Calculated properties

HfN₂Sc (#166), wavelength: 633, thickness: 10 by r2SCAN => polarised reflectance contrast ΔR at 633 nm 1 points
O₈Pd₃Sn (#6) by HSE06 => calculated energy gap 2.54 eV
Rh₃Ti₄ (#148) by r2SCAN => shear modulus μ 36 GPa, E-modulus 102 GPa
CaCu₂O₃ (#65) by HSEsol => average volume per atom 11.6 A^3/atom
Mo2TcGe (P42/mmc) by PBEsol => average volume per atom 14.5 A^3/atom
InI (Fm-3m) by r2SCAN+rVV10 => E_form -0.46 eV atom⁻¹; vs measured: InI (orthorhombic, Cmcm): formation enthalpy = -116 kJ/mol, or -0.601 eV/atom
YMnCo4 (I-4m2) by r2SCAN => net magnetization 1.66 μB per atom
H₃Li₂Pd₂ (#65) by isotropic Eliashberg theory in PBEsol => superconducting transition temperature from isotropic Eliashberg theory 1.5 K
CTe₂Ti₂ (#166), (0001) surface by r2SCAN+rVV10 => WF 4.61 eV
Ir₂P₁₀Pt₃ (#14) by r2SCAN => bulk modulus 195 GPa
CrO₄W (#113) by HSE06 => calculated min. direct gap 1.77 eV, D_calc 7.93 g/cm3, energy above the convex hull of competing phases 46 meV/atom
Ag₂AlO₂ (#166) by r2SCAN => optical transmission window width above the lowest-energy plasmon 0.26 eV, width of the photon-energy interval showing hyperbolic behaviour 1.21 eV, chroma in the L*a*b* color space 8, CIELAB lightness 50, color coordinate a* -5, CIELAB b* -6